First-principles data

VCrNi12In2 (space group I4/mmm) was studied in r²SCAN, where its density of states within about 0.4 eV of the Fermi energy equals 0.886 states/eV per atom, its near-E_F spin polarization equals 30.05 % and its maximum local spin moment equals 2.484 Bohr magnetons.
MoCu3Co2 (space group #187) was studied in r²SCAN, where its lattice constant a equals 2.561 Å, its lattice parameter c equals 12.98 Å, its density equals 9.105 g cm⁻³ and its ⟨d_NN⟩ equals 2.559 Å.